formula, case, theory, remark, result
dissociation of adsorbed H₂ into 2 adsorbed H atoms on Mo(110) at a H precoverage of 10.7 nm⁻², slab area 1.12 × 10⁻¹⁴ cm² per cell, rev-vdW-DF2, not checked against measurements; it may split as it lands, "surface reaction energy ΔE, each adsorbate in its own cell -1.10 eV"
"loss of one H atom from adsorbed CH₃NHCH₂CH to the Ni(111) surface, leaving CH₃NHCH₂C* and H*", -, RPBE//rev-vdW-DF2, not checked against measurements, "surface reaction energy ΔE, each adsorbate in its own cell -0.21 eV"
"loss of one H atom from adsorbed CCHCHO to the Ru(0001) surface, leaving CCHCO* and H*", -, r2SCAN+rVV10//rev-vdW-DF2, not checked against measurements, "surface reaction energy ΔE, each adsorbate in its own cell -0.25 eV"
"4H-polytype SiC, (000-1) surface with bilayer steps, remaining dangling bonds terminated by H", "reaction SiH3* → SiH2* + H* (decomposition of an adsorbed fragment; the group's H moves to a surface Si atom that is two bonds from its site) at two neighbouring atoms of a step's edge (Si-SiH3 and bare Si), slab model with a 2.62 nm² lateral cell", HSE06-D3(BJ)//r2SCAN+rVV10, not checked against measurements, Δ_rE -0.17 eV
Nb(110) with 3.3×10¹⁴ Cl/cm² on its terrace, "etch step *NbO + *Cl → NbOCl(g) (the Nb is an adatom, and takes Cl from the terrace), periodic surface cell, 1.23 nm² in area", RPBE//r2SCAN+rVV10, not checked against measurements; its electronic state is in doubt, "energy of reaction to the adsorbed products, desorption energy not included 0.22 eV; ΔE_rxn with the product adsorbed in its lowest-energy form found -0.12 eV"
"loss of one Br atom from adsorbed SiBrI₂ to the surface, forming SiI₂* and Br*, on Si-terminated NbSi₂(10-12)", -, optB88-vdW//rev-vdW-DF2, not checked against measurements; the surface itself rearranges, "surface reaction energy ΔE, each adsorbate in its own cell -0.39 eV"
reaction SiN(C(CH3)(NCH(CH3)2))(CH(CH3)2)* → iPr-amd* + Si* on Co/Si-terminated CoSi(100), "iPr-amd: N,N'-diisopropylacetamidinate", r2SCAN+rVV10//rev-vdW-DF2, not checked against measurements; the slab's lower magnetic state isn't used, "surface reaction energy ΔE, each adsorbate in its own cell -0.42 eV"
amorphous Si3N4 with 4.3 F and 4.3 NH per nm², "etch step (*N)3SiF + HF(g) + H2O(g) → (*N)2SiF2 + *NH + H2O(g) (HF breaking the Si-N back bond, with H2O as the proton's relay), at the Si that starts bonded to F at 1.58, N at 1.73, N at 1.77 and N at 1.80 Å, whose 1.77 Å bond breaks, 1.16 nm² cell", HSE06-D3(BJ)//r2SCAN+rVV10, "not checked against measurements; its edge-sharing tetrahedra may be unusually reactive; one patch of a glass that a learned potential made; one site of one small amorphous model; the surface is metastable, as it has a lower form", reaction energy from separated reactants to separated products -0.75 eV; ΔE (separated reactants → adsorbed products) -1.12 eV
dimer-reconstructed Si(100)-(2×1) surface with each dimer atom capped by one H, "etch step (*Si)2(*SiH)SiH + F2(g) → (*Si)2SiHF + *SiHF (F2 breaking the Si-Si dimer bond; doped with As; As in place of a subsurface Si, two bonds from the site), periodic surface cell, 1.18 nm² in area", r2SCAN+rVV10, not checked against measurements, reaction energy ΔE_r from the isolated reactants to the product -7.74 eV
"loss of one H atom from adsorbed CH₂C to the Rh(211) surface, leaving CHC* and H*", -, rev-vdW-DF2, not checked against measurements, "surface reaction energy ΔE, each adsorbate in its own cell -0.51 eV"
a-Si₂N₂O, "reaction Si-O + H2 → Si-H + H-O of one molecule with one Si-O bond, representative scissile bond of 1.64 Å, attacked Si center bearing 1 O and 3 N, departing O 2-fold coordinated by Si with a bond angle of 157°", rev-vdW-DF2 on r2SCAN+rVV10 geometries, the same calculation in r2SCAN+rVV10 missed its lab check on reaction energies; a learned potential made the glass, "energy change on reaction, starting from the free gas and the gas-free glass (negative when favoured) 1.83 eV"
"GaN (11-20) surface, otherwise clean", "reaction H2(g) + CH3* → H* + CH4(g) (exchange with a surface group; the molecule's H atom bonds to the surface group's C atom, and the rest of the molecule stays on the surface) at a surface Ga atom, H bonded to a neighbouring N, A = 1.14 nm² per cell", HSE06-D3(BJ)//r2SCAN+rVV10, not checked against measurements, "reaction energy from separated reactants to separated products 0.30 eV; ΔE_rxn from the separated reactants to the adsorbed products, prior to desorption -0.07 eV; product desorption energy 0.36 eV"
methylated amorphous SiO₂ with 2.8 Si-CH₃/nm² and 1.4 OH/nm² (model of SiOCH), "reaction Ru(dmbd)(CO)3 → Ru(dmbd)(CO)2* + CO (Ru(dmbd)(CO)3 = tricarbonyl(2,3-dimethylbutadiene)ruthenium), 1.45 nm² of surface per supercell", ωB97M-V//r2SCAN+rVV10, not checked against measurements; one patch of a glass that a learned potential made; the slab may have a lower form, adsorbed-product state energy with respect to the isolated reactants 0.41 eV; reaction energy from the separated reactants to the separated products 0.75 eV; by-product desorption energy 0.33 eV
clean W(110) surface, "reaction HfCl4 → HfCl3* + Cl* at a full inhibitor layer of methanethiol (bound by MeSH → CH3S* + ½ H2; 8.1 per nm²), less one molecule per cell,, 1.48 nm² of surface per supercell", optB88-vdW//r2SCAN+rVV10, "not checked against measurements; a product has no bond to the surface, and might desorb; other bonds change too; the inhibitors move aside, over an unknown barrier; the reference layer relaxed to a lower form", adsorbed-product state energy with respect to the isolated reactants -0.61 eV
CH₃CCH* → CH₃C* + CH* on Si-terminated C54-TiSi₂(111), -, optB88-vdW//rev-vdW-DF2, not checked against measurements, "surface reaction energy ΔE, each adsorbate in its own cell 0.57 eV"
the reaction RuCl(CO)* → RuCl* + CO* on Al-terminated RuAl(100) precovered with 5.6 C per nm², 1.07 nm² cell, optB88-vdW//rev-vdW-DF2, "this method puts whole depositions too far uphill; the surface itself rearranges; the layer rearranges into a higher form than its reference, and a lower one may exist", "surface reaction energy ΔE, each adsorbate in its own cell 0.28 eV"